First-principles data

Formula; Space group; Theory; Formation energy per atom [eV atom⁻¹]
sodium thallium sulfide NaTlS₂; I4/mcm; DFT (r2SCAN); -0.6
Sn₆As₂Te₃; R3̄m; rev-vdW-DF2; -0.2